{"compound": "Pt2Se3S", "space_group": "P-3m1", "method": "r²SCAN+rVV10", "remark": "doubtful: it includes the strain energy of another functional's geometry", "ΔH_mix relative to PtS2 (P-3m1) and PtSe2 (P-3m1) [meV/atom]": 4.212}
{"compound": "PtSeS", "space_group": "P3m1, No. 156", "method": "r²SCAN+rVV10", "remark": "doubtful: it includes the strain energy of another functional's geometry", "ΔH_mix relative to PtS2 (P-3m1) and PtSe2 (P-3m1) [meV/atom]": 11.81}